DFT results

With r2SCAN meta-GGA, we obtain for Sr2ZnIn4Ga3 [P-4m2] an In–Ga nearest-neighbor distance of 2.66 Å, a Zn–In nearest-neighbor distance of 2.75 Å and a Sr–In nearest-neighbor distance of 3.52 Å.
Calculations on the calcium rhodium arsenide Ca2Rh2As [No. 43] with r2SCAN meta-GGA yield an electric field gradient V_zz at As of -7.44 ×10²¹ V/m², an asymmetry parameter of the electric field gradient at As of 0.57, an absolute value of the nuclear quadrupole coupling constant of arsenic of 55.9 MHz and a highest zero-field quadrupole resonance frequency of the As nuclei of 29.5 MHz.
Calculations on K4GaBr7 [C2] with r2SCAN+rVV10 yield an electron band mass of 1.20 m₀.
Calculations on Ti3MnCu2Al3 [P-62m] with r2SCAN meta-GGA yield a V/N of 14.5 Å³ per atom.